crystal	space group	system	functional	remark	result
gaseous BFI	-	name: fluoroiodoboron	CCSD(T)//ωB97X-D3(BJ)	-	AIE 7.40 eV
gas-phase dissociation Nb(NtBu)(OH)⁻ → Nb(NtBu) + OH⁻	-	-	ωB97M-V//ωB97X-D3(BJ)	not checked against measurements; a ground state's spin is unsure	dissociation energy (T = 0 K) 4.05 eV
reaction RuO(Cp)* → RuO* + (Cp)* on Ru(10-15)	-	-	harmonic transition-state theory on rev-vdW-DF2	this method missed its lab check on barriers; the barrier may be too low, as DFT didn't follow the whole path	log10 k_f(200 °C) in s⁻¹ 10.0; log10 k_f(300 °C) in s⁻¹ 10.6; log10 k_f(400 °C) in s⁻¹ 10.9; log10 of the reverse rate coefficient in s⁻¹ per surface site at 300 °C, for unit coverages of the reacting species 6.7
amorphous Ga2O3	-	random O atom, defect-free	LAK with a full core hole on r²SCAN geometries	such values missed their lab check; a learned potential made the glass	mean O K-edge absorption onset over 32 sites (cross-section threshold 0.25 Mb, 1 eV broadening, calibrated to the measured ZnO peak) 532.85 eV; lowest O K-edge XAS onset energy among 32 sites (at a cross section of 0.25 Mb, broadened by 1 eV, aligned to the experimental ZnO peak) 532.23 eV; O K-edge XANES onset energy (maximum across 32 sites, 0.25 Mb cross-section criterion, 1 eV broadening, energy scale aligned with the measured ZnO peak) 533.77 eV; spread (1 s.d.) of the X-ray absorption onset at the oxygen K edge among 32 sites 0.33 eV; mean O K-edge absorption onset over the 28 sites bonded to 3 Ga (cross-section threshold 0.25 Mb, 1 eV broadening, calibrated to the measured ZnO peak) 532.86 eV; mean O K-edge absorption onset over the 4 sites bonded to 4 Ga (cross-section threshold 0.25 Mb, 1 eV broadening, calibrated to the measured ZnO peak) 532.73 eV
free-standing wz-GaN(0001) (bulk space group P6_3mc, thickness of 4 cation layers)	-	bare, faces named by its polarization as cut	r²SCAN+rVV10	not checked against measurements; the film left that phase as it relaxed, and what it became depends on the search	d_1,2 (cation layers numbered from the P+ surface) 2.445 Å; d_2,3 (cation layers numbered from the P+ surface) 2.540 Å; d_3,4 (cation layers numbered from the P+ surface) 2.446 Å
α-Al2O3	R-3c	As on Al's site, charge -3, spin 1/2, about C1 symmetry, nucleus: Al with 6 O at 1.85 to 2.02 Å, 2.67 Å from the atom with the most spin	r²SCAN on HSE06 geometries	this charge is never the stable one; the sign means little, as η is near 1	quadrupole coupling constant C_Q(²⁷Al) 3.44 MHz
amorphous In-Ga-Zn-O (In:Ga:Zn = 2:1:1)	-	O atom (neighbours Zn at 1.99 Å (which has 4 O), Ga at 2.03 Å (5 O), In at 2.13 Å (5 O), In at 2.15 Å (5 O)), pristine structure from quench run 1, 1 eV line broadening, absolute energy scale set by the measured peak of ZnO	r²SCAN with a full core hole	not checked against measurements; a learned potential made the glass	X-ray absorption cross-section σ at O K-edge peak 1 of 4 1.17 Mb; O K-edge absorption cross section at the 2nd of 4 peaks 0.71 Mb; O K-edge NEXAFS cross section at the 3rd of 4 maxima 0.71 Mb; O K-edge NEXAFS peak height (absolute cross section, 4th of 4 peaks) 0.34 Mb
Ni2Al3	P-3m1	H migration by the interstitial mechanism	RPBE on rescaled r²SCAN geometries	not checked against measurements	diffusion barrier in the (001) plane without zero-point correction 0.58 eV; diffusion barrier in the (001) plane with r2SCAN zero-point correction 0.55 eV
amorphous In-Ga-Zn-O (In:Ga:Zn = 1:1:4)	-	Ga atom (bonded to 4 O; 3.37 Å from the defect) at interstitial H (charge -1; as a hydroxyl; nearest metals Zn at 2.2 Å, Zn at 2.4 Å, Zn at 2.4 Å, Ga at 2.6 Å and In at 2.9 Å)	LAK on r²SCAN geometries	such values missed their lab check; a learned potential made the glass; it may ionize in a larger cell; metals trap two of the electrons, and in HSE06 such forms are almost never as stable as charge +1	⁷¹Ga quadrupolar coupling constant C_Q 15.2 MHz
gaseous GeMe	-	-	ωB97M-V//PBE0-D3(BJ)	-	electronic ground-state spin multiplicity 2
a-YSi	-	liquid-quenched	r²SCAN on PBEsol geometries	a learned potential made the glass	rough relative contribution of yttrium to the PDOS at the Fermi level 87 %; rough relative contribution of silicon to the PDOS at the Fermi level 13 %
reaction of SiCl(CH3)3 with CH3OH to form SiCl(CH3)2(OCH3) and CH4 in the gas phase	-	-	ωB97M-V//ωB97X-D3(BJ)	-	ΔH_rxn at 298 K -111.9 kJ/mol; Gibbs free energy of reaction at 100 °C and 1 bar -107.4 kJ/mol; Gibbs free energy of reaction at 200 °C and 1 bar -105.6 kJ/mol; Gibbs free energy of reaction at 300 °C and 1 bar -103.6 kJ/mol; Gibbs free energy of reaction at 400 °C and 1 bar -101.5 kJ/mol
the aqueous conversion of [Cu(C6H6O7)(H2O)3] (octahedral, doublet, ligand bound by 1 alcohol OH and 2 carboxyl O, protonated at carboxyl O and coordinated alcohol O) to [Cu(C6H6O7)(H2O)2] (square pyramidal, doublet, ligand bound by 1 alcohol O and 2 carboxyl O, protonated at carboxyl O ×2)	-	balanced by liquid water; ligand, in any protonation state: citrate	r²SCAN-D4/SMD//B3LYP-D4 with no outer waters	not checked against measurements	change in standard Gibbs free energy at 25 °C 0.3 kJ/mol
hydroxyl-covered monoclinic HfO2(-111) with OH densities of 2.3 nm⁻² (terminal) and 2.3 nm⁻² (bridging)	-	surface O atom (bonded to 2 Hf, and to C of the adsorbate; 0.7 Å below the adsorbate-free surface's top heavy atom) beside intact adsorbed W(CO)6, areal coverage of 0.76 per square nanometer	PBEsol ΔSCF on r²SCAN+rVV10 geometries	its lab check passed, but had no case like this; a bond of the surface opens	O 1s binding energy (referenced to the vacuum level of the adsorbate-free surface, calibrated to one measured line) 536.79 eV; oxygen 1s core-electron binding energy shift (ΔCEBE) from the same level in the substrate 1.44 eV
fcc Ir(111) / 1 atomic plane of bcc Mo(110) / fcc Ir(111) junction	-	layers named in order from the bottom, domain matching 15:14:15 in surface cells, strain within 1.4%, close-packed rows offset in azimuth by 11° then 11° relative to the preceding layer, one lead twinned relative to the other	r²SCAN + Landauer transport	this method missed its lab check on sharp joins of pure metals; an idealized interface; a layer is distorted or partly rebuilt	resistance-area product 0.870 fΩ m²; mean electron reflection probability 62.2 %; Landauer–Büttiker conductance per unit area 0.7145 ×10¹⁵ S/m²
amorphous InGaZnO4	-	In atom (bonded to 5 O; 2.57 Å from the defect) at interstitial H (charge +1; as a hydroxyl; nearest metals In at 2.6 Å, Ga at 2.7 Å, Zn at 2.7 Å, Zn at 2.8 Å and Ga at 3.0 Å)	HSE06 on r²SCAN geometries	such values missed their lab check, which had only other elements; a learned potential made the glass	¹¹⁵In C_Q -249 MHz
bare TiN(100)	-	MoOCl4 adsorbed on a full inhibitor layer of bis(dimethylamino)dimethylsilane (bound by SiMe2(NMe2)2 → SiC4H12N* + C2H6N*; 1.1 per nm²), 1.78 nm² cell, gas at 10 Pa	transition-state theory on rev-vdW-DF2//r²SCAN+rVV10	not checked against measurements; with estimated vibrations	base-10 logarithm of the equilibrium fractional coverage of the intact adsorbate at 400 °C, without reactions 0.0
diamond cubic Si	-	Cu on a lattice site (Cu_Si), charge -2, spin 1/2, about Cs symmetry, nucleus: Cu with 4 Si at 2.27 to 2.31 Å, part of the defect, 2.31 Å from the atom with the most spin	PBEsol on HSE06 geometries	-	Voronoi atomic spin population ρ 0.181 electrons
CH on the mixed silicon/titanium-terminated Ti5Si3 (0001) surface	-	-	rev-vdW-DF2	the program warned about an electronic state	shortest C–Ti bond length between adsorbate and surface 2.04 Å; shortest C–Si bond length between adsorbate and surface 2.08 Å; adsorbate C–H bond length 1.11 Å
Co at the coincidence interface of Cu(111) with β-Si3N4(0001)	-	one solute atom per 0.50 nm², matched at 9:1 surface cells, rotated by 0°, Si3N4 strained by -0.3% and -0.3%	r2SCAN	this method missed its lab check; an idealized interface, with no sites tried inside the Si3N4; the conductor would break within itself first; the fracture surfaces are metastable	Rice-Wang change in work of separation per solute atom, solute on the Cu fracture surface (negative if embrittling) 0.28 eV; change in work of separation per unit area (solute on the Cu fracture surface) 0.09 J/m^2
reaction Al(EtCp)Cl* → Al(EtCp)* + Cl* on Al-terminated RuAl(100)	-	-	optB88-vdW//rev-vdW-DF2	this method puts whole depositions too far uphill	surface reaction energy ΔE, each adsorbate in its own cell 0.38 eV
the gas-phase dissociative ionization e⁻ + FeH(CO)2 → FeH(CO)⁺ + CO + 2 e⁻	-	-	ωB97M-V//ωB97X-D3(BJ)	not checked against measurements; a ground state's spin is unsure	reaction threshold energy from thermochemistry at 0 K 8.31 eV
O adsorbed on Rh(111)	-	1.8 oxygen atoms per square nanometre, energetically most favourable site	BEEF-vdW on rescaled rev-vdW-DF2 geometries	the same calculation in rev-vdW-DF2 missed its lab check on pure metals	oxygen chemisorption energy (gas reference: H2O minus H2, exothermic negative) 0.36 eV
clean NiSi(010) (Pnma setting, b the shortest axis)	-	surface Ni atom (bonded to H and 4 Si, and to Si of the adsorbate; 0.1 Å above the adsorbate-free surface's top heavy atom) beside reacted SiH4 (split into SiH3 (on Ni and Si) and H (on Si)), areal coverage of 0.89 per square nanometer	RPBE ΔSCF on r²SCAN+rVV10 geometries	its lab check passed, but had no case like this; the thin slab distorts; the surface is metastable, as it has a lower form; other products may be lower	nickel 2p3/2 core-electron binding energy shift (ΔCEBE) from the same level in the substrate -0.49 eV
gas-phase dissociation SiMe(NC4H8) → SiMe + NC4H8	-	ligand: pyrrolidino	B2GP-PLYP-D3(BJ)//ωB97X-D3(BJ)	not checked against measurements	BDE at 0 K 4.00 eV
gaseous Ta(OMe)4	-	name: tetramethoxotantalum	ωB97M-V without VV10//ωB97X-D3(BJ)	not checked against measurements	average static electronic dipole polarizability 17.8 Å^3
the gas-phase dissociation GeH3I → GeH3 + I	-	-	CCSD(T)//ωB97X-D3(BJ)	not checked against measurements	BDE at 0 K 2.78 eV
clean W(110)	-	reaction [C2H3O2]* + Zr(NMe2)4 → NMe2* + [C2H3O2]Zr(NMe2)3* (Zr(NMe2)4 = tetrakis(dimethylamido)zirconium) at a full inhibitor layer of acetic acid (bound by AcOH → C2H3O2* + ½ H2; 7.4 per nm²), less one molecule per cell,, surface cell area 1.48 nm²	optB88-vdW//r²SCAN+rVV10	not checked against measurements; from a constrained structure, not a true saddle	E_TS relative to the separated reactants 4.56 eV; activation energy from the adsorbed state 5.29 eV
CH_Se in free-standing monolayer 1T-PtSe2	-	-	r²SCAN+rVV10+SOC	such values missed their lab check	E(+1/0) - E_VBM -0.34 eV; E_CBM - E(+1/0) 1.73 eV; defect level ε(+1/0) with respect to the vacuum level -6.09 eV; E(0/−1) - E_VBM 0.54 eV; E_CBM - E(0/−1) 0.85 eV; defect level ε(0/-1) with respect to the vacuum level -5.21 eV
gaseous SiCl3(Me-amd)⁻	-	doublet, anion of: trichloro(N,N'-dimethylacetamidinato)silane	ωB97X-D3(BJ)	-	E_ZPE 3.709 eV
amorphous AlN with one added Mo atom	-	defect charge +1, E_F at mid-gap, mean over cells (lowest-energy site in each)	DD-PBE0 on r²SCAN geometries	not checked against measurements; a learned potential made the glass	E_sol vs. isolated Mo atom -2.42 eV
As_Te in free-standing monolayer 2H-MoTe2	-	-	rev-vdW-DF2	-	equilibrium charge state at midgap -1 e